Computed values

HSE predicts that a Si atom (bonded to 4 C at 1.88 to 1.94 Å; 3.4 Å from the defect's centre; 3.7 Å into the 4H-SiC from the interface) at interstitial H (charge +1; 3.3 Å into the 4H-SiC from the interface) in a stack of nitrided SiO2/4H-SiC(11-20) (remark: one small model of the interface) has an IAO partial charge on Si in the ground state of 1.04 e.
r²SCAN gives an ordered alloy with Si on 1 of 8 P sites in InP (space group F-43m) (neutral In8P7Si cell of symmetry F-43m, in shear on (111) along [11-2], other stresses relaxed) a shear component of the Cauchy stress at an imposed shear strain of 42% of 4.36 GPa.
LAK on r²SCAN geometries gives an O atom (bonded to 3 In and 1 Ga; 2.79 Å from the defect) at an O vacancy holding one H (charge +1; as H on metal; the missing O was bonded to 1 In, 1 Ga and 1 Zn; nearest metals Ga at 1.7 Å, In at 2.0 Å, Zn at 3.2 Å, Ga at 3.2 Å and In at 3.7 Å) in amorphous oxide with a metal composition of In:Ga:Zn = 3:2:1 (remark: such values missed their lab check; a learned potential made the glass; includes a lasting rearrangement of the glass) a ¹⁷O QCC (C_Q) of 2.41 MHz.
RPBE at r²SCAN's lattice gives an O_i center in wurtzite gallium mononitride (charge -2, C3v symmetry, local vibrational mode: the highest of 3 found about its light atoms, degenerate) a harmonic vibrational frequency of 852 cm-1.
LDA on r²SCAN+rVV10 geometries predicts that an M-phase (P21/c) Hf0.5Zr0.5O2 (-111) film with 6 layers of metal ions and vacuum on both sides (Hf and Zr in alternate planes, with 2 H2O taken up on each face, doped with 1 Ge for Hf per 44 Å² cell, dopants in the outermost cation layer at the face with the higher vacuum level before doping) (remark: the same calculation in r2SCAN+rVV10 missed its lab check; includes a lasting rearrangement of the host) has a Ge dopant segregation energy referenced to the mid-film position, negative for favorable segregation of -0.645 eV per Ge.
RPBE gives one adsorbed Ru atom on a (111)-oriented Ag substrate compressed by 1.5% along both in-plane directions (remark: the same calculation in r2SCAN+rVV10 missed its lab check on metal adatoms) an adsorption energy referenced to the isolated gas-phase atom (negative if bound) of -1.913 eV.
r²SCAN ΔSCF on r²SCAN+rVV10 geometries gives a C atom (in C4H12NSi; bonded to N and 3 C) of the adsorbed product of the step O-H* + SiH2(NHtBu)2 → O-SiH2(NHtBu)* + tBuNH2 on a-SiO2 (4.1 OH/nm²) (coverage 0.69 per nm²) (remark: not checked against measurements; one small patch, and a learned potential made the glass; the surface is metastable, as it has a lower form; the product may have lower forms) a core-level C 1s binding-energy shift (relative to C bonded to N and 3 C in gaseous SiH2(NHtBu)2) of 0.18 eV.
PBEsol on HSE06 geometries predicts that Ag on Si's site in 4H-SiC (space group P63mc) (4H polytype, charge -1, spin 1, on the hexagonal site of Si, about C3v symmetry, nucleus: Si with 4 C at 1.83 to 1.89 Å, 1.83 Å from the atom with the most spin, mean of 3 alike) (remark: the isotropic part lacks core polarization) has a ²⁹Si isotropic hyperfine coupling constant of 6.93 MHz and a b(²⁹Si) (A∥ = a + 2b) of 0.13 MHz.
r²SCAN on HSE06 geometries gives the N_O-C_O complex in ferroelectric orthorhombic hafnium(IV) oxide (charge 0, spin 1/2, on the O site with 4 Hf at a mean 2.18 Å and the O site with 4 Hf at a mean 2.18 Å, about C1 symmetry, nucleus: Hf with 6 O at 2.02 to 2.25 Å and 1 N at 2.53 Å, 3.6 Å from the atom with the most spin) (remark: the electron may be partly the host's own) a net spin within the atom's Voronoi cell of 0.023 electrons.
rev-vdW-DF2//r²SCAN+rVV10 gives the removal of one surface atom as GeCl4(g) on initially bare rutile GeO2(110), after adsorbing 8.4 HCl per nm² (1.07 nm² cell) (remark: not checked against measurements; an upper bound; sensitive to the slab's thickness) a lowest removal energy found among the sites, with any ligands supplied by the surface of 0.62 eV.
r²SCAN+rVV10 predicts that a single Mn adatom on bare CoSi2(111), ending in a Si-Co-Si trilayer has a nearest Co neighbor distance in the transition-state geometry of the most favorable hop of 2.31 Å, an elevation above the unadsorbed surface's outermost atom at the activated state of the easiest hop of 1.55 Å, a net atomic charge from Bader analysis at the saddle of the easiest hop of 0.71 e and a magnitude of the Hirshfeld atomic spin population N↑ − N↓ of the adatom at the easiest hop's saddle point of 4.47 μB.
binary-encounter-Bethe (BEB) theory on G0W0 levels//ωB97X-D3(BJ) predicts that gaseous LaF2 (name: lanthanum difluoride) (remark: not checked against measurements) has a maximum total EI cross section of 8.39 Å² and an energy of the electron-impact ionisation cross-section maximum of 78 eV.
rev-vdW-DF2 gives the band of the Ru-C stretch of C bonded to O, Ru and two W (mixed with the symmetric W-C stretch of C bonded to O, Ru and two W; the higher in wavenumber of 2 such; one mode per cell) at the reacting site after the step Ru(dmbd)(CO)3 → Ru(dmbd)(CO)2* + CO* (dmbd = 2,3-dimethylbutadiene) on bare tungsten (110) substrate (1.1 nm² cell) (remark: not checked against measurements; the product may have lower forms) an infrared intensity per cell for polarization perpendicular to the surface of 0.5 km/mol.
r²SCAN with HSE06 band edges predicts that a Co_Ga center in ordered Ga0.25Al0.75P (space group P-43m) (an ordered alloy, in the growth that favours it most, with chemical potentials relative to the elements of -0.53 eV for Co and -0.54 eV for Ga) (remark: not checked against measurements) has an energy of formation for net charge +2 with the electron chemical potential at the VBM of 1.80 eV, an energy of formation for net charge +1 with the electron chemical potential at the VBM of 1.69 eV, an energy of formation for net charge 0 with the electron chemical potential at the VBM of 2.07 eV, an energy of formation for net charge -1 with the electron chemical potential at the VBM of 2.74 eV, an energy of formation for net charge -2 with the electron chemical potential at the VBM of 5.21 eV and a ΔHf (EF = E_VBM + Eg/2) of 1.59 eV.
harmonic transition-state theory on optB88-vdW//rev-vdW-DF2 gives Al(Me-amd)I2(ads) → AlI2(ads) + Me-amd(ads) on Al-terminated Ni2Al3(10-11) (Me-amd: N,N'-dimethylacetamidinate) (remark: the same calculation in rev-vdW-DF2 missed its lab check on barriers; an adsorbate has partly split; only an estimate, as no saddle converged) a log10 k_fwd (s⁻¹) at 200 °C of 1.6, a log10 k_fwd (s⁻¹) at 300 °C of 3.8 and a log10 k_fwd (s⁻¹) at 400 °C of 5.3.
ωB97M-V/C-PCM//B3LYP-D4 predicts that the Si-N bond-breaking reaction in wet etching of silicon nitride by aqueous F⁻ (cluster model Si(OH)3-NHSiH3) (4 further explicit waters, etchant at 1 mol/L, associative path) (remark: this method missed its lab check; ωB97M-V's Si-N barriers are far below those from measured etch rates) has a Δ‡G at 25 °C (greatest increase from the reactants or any preceding local minimum) of 55.2 kJ/mol and a log10 of the per-bond transition state theory rate in s⁻¹ at 25 °C in 1 M etchant of 3.1.
r²SCAN gives an O atom (bonded to 1 In, 1 Ga and 2 Zn at 1.89 to 2.20 Å) in amorphous oxide with a metal composition of In:Ga:Zn = 2:1:3 (defect-free, quenched sample 5) (remark: such values missed their lab check; a learned potential made the glass) a ¹⁷O QCC (C_Q) of 3.39 MHz and an electric-field-gradient (EFG) asymmetry η of 0.69.
ωB97M-V/SMD//B3LYP-D4 gives the aqueous oxidation of the Ge-Sn bond of GeF3-SnH3 (a cluster model of GeSn) by HO2⁻ (3 further explicit waters, etchant at 1 mol/L, multistep oxidation) (remark: this method missed its lab check; the change with temperature is unreliable; another path, with a much lower barrier, may be taken instead; a lower path may exist; probably too high, as this functional overestimates saddles with a long O-O bond) an effective activation Gibbs energy at 80 °C (maximum rise above the lowest preceding minimum, reactants and off-path minima included) of 82.2 kJ/mol and a log10 of the per-bond transition state theory rate in s⁻¹ at 80 °C in 1 M etchant of 0.7.
RPBE predicts that a single Co adatom on one layer of pseudomorphic Rh on Ir(111) (remark: not checked against measurements; the added element's arrangement is assumed) has an Ed (hopping, easiest direction) of 0.181 eV.
PBEsol on HSE06 geometries predicts that the Zr_Al-Ca_Al complex in alpha-aluminum(III) oxide (charge -1, spin 1/2, about C3 symmetry, nucleus: Ca with 6 O at 2.09 to 2.29 Å, part of the defect, 2.84 Å from the atom with the most spin) (remark: the isotropic part lacks core polarization) has an isotropic ⁴³Ca hyperfine coupling a of -4.87 MHz and an anisotropic ⁴³Ca hyperfine constant b (A∥ = a + 2b) of -0.71 MHz.
B3LYP-D4/C-PCM predicts that TS4 of Si-Ge bond breaking in SiH2(GeH3)-GeH3 (SiGe cluster model) by F⁻ anion in water (1 further explicit water, etchant at 1 mol/L, associative path; at this point: H transfer) has a Si–Ge(leaving group) distance of 4.302 Å and a magnitude of the imaginary vibrational frequency of 1329 cm-1.
HSE predicts that H_i near the o-HfO2(100)/a-Al2O3 interface (0.2 Å into the amorphous Al2O3 from interface 1, bonded to 1 O at charge +1, bonded to 2 Al at charge -1, Fermi level at the VBM of orthorhombic HfO2, against H2 molecules) (remark: one site in one model; its depth differs with its charge; not checked against measurements) has a defect formation energy E_f for q = -1 of 4.93 eV.
rev-vdW-DF2 predicts that SiH2I2 adsorbed on Ru/Si-terminated CsCl-type RuSi(110) precovered with 6.2 CO per nm² (0.97 nm² cell) (remark: it may split as it lands) has a shortest adsorbate-to-substrate Si–Ru bond distance of 2.46 Å, a shortest adsorbate-to-substrate H–Ru bond distance of 1.70 Å, an I-Si bond length of the adsorbed species of 2.48 Å and a Si-H bond length of the adsorbed species of 1.74 Å.
r²SCAN with HSE06 band edges gives a cerium dopant on a lead site in macedonite (PbTiO3) (remark: not checked against measurements) a ZPL of the conduction-band-to-defect transition (initial charge state +2) of 1.79 eV, a lattice reorganization energy λ (e⁻ capture, initial q = +2) of 0.60 eV and a configuration-coordinate crossing-point barrier for electron capture by the +2 charge state of 0.58 eV.
LAK on r²SCAN geometries gives a Ga atom (bonded to 5 O; 3.89 Å from the defect) at interstitial H (charge -1; as H on metal; nearest metals Ga at 1.6 Å, Ga at 2.0 Å, Ga at 3.1 Å, Ga at 3.6 Å and Ga at 3.6 Å) in am-Ga2O3 (remark: such values missed their lab check; a learned potential made the glass; usually not the lowest form at this charge) a ⁷¹Ga quadrupole coupling C_Q (eQV_zz/h) of -29.7 MHz.
PBEsol ΔSCF on r²SCAN+rVV10 geometries predicts that a C atom (bonded to 3 H and N; one of 2 alike) of intact adsorbed HNMe2 on GaAs(110) (clean surface) (coverage 0.74 per nm²) (remark: not checked against measurements) has a ΔBE C 1s vs. HNMe2(g), C bonded to 3 H and N of -0.35 eV.
HSE predicts that the Vac_N-Si_B complex in cubic boron nitride (charge -1, spin 1/2, about C1 symmetry, nucleus: N with 3 B at 1.54 to 1.56 Å and 1 Si at 1.89 Å, 4.03 Å from the atom with the most spin) has an isotropic hyperfine parameter A_iso of ¹⁴N of 15.6 MHz, a dipolar hyperfine coupling T of ¹⁴N (A∥ = A_iso + 2T) of 2.22 MHz, a ¹⁴N nuclear quadrupole coupling constant of -1.26 MHz, an EFG asymmetry (Vxx − Vyy)/Vzz of 0.31, a net spin within the atom's Voronoi cell of 0.039 electrons and an integrated s spin density inside the atomic PAW sphere of 0.005 electrons.
PBEsol ΔSCF on r²SCAN geometries predicts that the Y_Hf-P_Si complex in hafnium(IV) silicate (space group I41/amd) (charge -2, atom: Y with 8 O at 2.22 to 2.39 Å, part of the defect) (remark: such values missed their lab check, which had only other elements) has an Y 3d core-level shift with respect to Y_Hf in the -1 charge state of -0.05 eV.
r²SCAN predicts that boron monoarsenide (space group F-43m) (in tension along [221], other stresses relaxed) has a smallest Christoffel matrix eigenvalue ρv² over all directions at 15% tensile strain of 29.6 GPa.
optB88-vdW on rev-vdW-DF2 geometries predicts that an ordered monolayer of the carboxylic acid C19H38O2 (R-COOH → RCOO* + H*, R = octadecyl, H* on a surface anion) on adsorbate-free wurtzite-structure ZnO(10-10) (remark: this kind of calculation missed its lab check) has an optimal packing density among 2.98, 3.98 and 4.47 (lowest energy per molecule) of 2.98 molecules/nm².
harmonic transition-state theory on rev-vdW-DF2 predicts that the reaction Ti(CH3CH(CH3)O)4* → Ti(CH3CH(CH3)O)3(CH3C(CH3)O)* + H* on Si-terminated C54-TiSi2(111) precovered with 7.7 CH3 per nm² (1.82 nm² cell) (remark: this method missed its lab check on clean surfaces' barriers; the surface itself rearranges; an adsorbed state may be short-lived; a lower path may have been missed; may be too fast, as any rise to the separated fragments isn't counted) has a log10 k_fwd (s⁻¹) at 200 °C of -7.9, a log10 k_fwd (s⁻¹) at 300 °C of -4.2 and a log10 k_fwd (s⁻¹) at 400 °C of -1.6.
ωB97X-D3(BJ) gives the gas-phase oxidative-addition pathway from MoBr4 + CH3CH2I to Mo(C2H5)Br4I a Hirshfeld charge of the molybdenum atom in the product of 0.53 e.